Computed values

Calculations on the point defect O_S in S1 Sb4 Se1 Te4 [No. 160] (1 out of 4) with r2SCAN0 yield a calculated widest gap near the Fermi level of 0.758 eV and a calculated gap between filled and empty levels of 0.758 eV.
Calculations on Ca2 Pd1 Pt3 Si4 [No. 21] with DFT (PBEsol) yield a density of states within about 0.4 eV of the Fermi level of 0.419 states/eV per atom.
With r2SCAN+D3(BJ)-ATM, we obtain for the neutral point defect Vac_Hg in F5 Hg2 Rb1 [No. 71] (32 atoms per supercell, pure elements as reference) a defect formation energy of 4.9 eV.
With rMS-RPBEl, we obtain for Hg1 O6 Pd1 Rh2 [No. 65] a density of states within about 0.4 eV of the Fermi level of 0.623 states/eV per atom.
Calculations on TaPt2 [Immm] with PET-MAD-S 1.6 (machine-learned potential) yield a bulk modulus of 219 GPa.
With HSE06 hybrid DFT, we obtain for a (001) film of TiIn (about 10 Å thick ({10-10} on the underlying hexagonal axes), with Ga for the outermost In) a calculated band gap of 0.0 eV.
With r2SCAN meta-GGA, we obtain for the (11-20) surface of F6 Li1 Sr1 Zn1 [No. 149] (7.7 Å thick) a surface energy of 0.5 J/m².
Calculations on the neutral point defect Vac_Se (site 1 of 2) in a sheet of Bi1 H1 O6 Se2 (supercell size: 30 atoms) with HSE06 hybrid DFT (remark: doubtful) yield an ionization potential of 6.5 eV.
Calculations on the (001) surface of Np1 S1 [No. 225] (8.1 Å thick) with r2SCAN meta-GGA yield a density of states within about 0.2 eV of the Fermi level of 0.763 states/eV per atom, a spin polarisation near the Fermi level of 53.01 % and a largest spin moment on one atom of 3.957 μB.
Calculations on TaNiB [Cmcm] with HSE06 hybrid DFT yield a calculated band gap of 0.0 eV.
With HSE06 hybrid DFT, we obtain for the (010) surface of As5 Sc6 Se1 [No. 12] (5.7 Å thick) (remark: doubtful: it includes the strain energy of another functional's geometry) a surface energy of 1.7 J/m².
Calculations on the neutral point defect Vac_Pt in Pt1 Sr1 Zn1 [No. 129] (supercell size: 24 atoms) with r2SCAN+SOC yield a density of states within about 0.4 eV of the Fermi level of 0.423 states/eV per atom.